layered hexagonal (held flat) Al0.75Sc0.25N with Hf on 6.25% of the cation sites and compensating vacancies on 2.08% of the cation sites, clamped to the wurtzite phase's (0001) plane at +2% biaxial strain, one quasi-random Al32Sc12Hf3N48 cell by r2SCAN+rVV10 → unit-cell volume per cation site 21.25 Å3, c/a ratio 1.318, mean biaxial stress (tension positive) -10.7 GPa
polar orthorhombic (Pca21) HfO$_2$ with Ce on 12.5% of the cation sites, (111) film at 0% biaxial strain, one quasi-random Hf28Ce4O64 cell, uniform polarization reversal through the tetragonal structure by r2SCAN+rVV10 → V/N$_{cation}$ at the transition state 34.05 Å3, theoretical VBM–CBM gap (at the transition state) 2.53 eV